Simulation summary

We ran HSE06 on r2SCAN geometries on a Zn atom (neighbours O at 1.87 and 1.98 Å; nearest metal Ga at 2.96 Å; 1.67 Å from the defect) with the most spin in its sphere at an O vacancy (charge +1; the missing O was bonded to 2 In, 1 Ga and 1 Zn; nearest metals Zn at 1.7 Å, Ga at 1.9 Å, In at 2.3 Å, In at 2.7 Å and Zn at 3.8 Å) in amorphous InGaZnO4 of low density (5.53 g/cm³) (remark: a learned potential made the glass; this form is never the stable one in HSE06) and found that its s-like net spin within the atom's PAW radius is 0.099 electrons, its n_p↑ − n_p↓ within the atomic PAW sphere is 0.070 electrons and its local d spin magnetization in the PAW sphere is -0.004 electrons.